Computed values

compound, space group, theory, "electrons per atom (filled shells, Sn 5s)", "band centre from the valence band top (filled shells, Sn 5s) [eV]", "electrons per atom (filled shells, Sn 5p)", "band centre from the valence band top (filled shells, Sn 5p) [eV]", "electrons per atom (filled shells, H 1s)", "band centre from the valence band top (filled shells, H 1s) [eV]"
C2H4O6P2Sn2, "P21/c, monoclinic", r2SCAN+rVV10, 1.7, -3.32, 1.1, -3.21, 0.7, -5.57